At the optB88-vdW//rev-vdW-DF2 level, the reaction RhCl(CO)2* → RhCl(CO)* + CO* on Rh(100) (remark: this method puts whole depositions too far uphill) shows a ΔE$_{rxn}$ (species adsorbed separately) of -0.35 eV.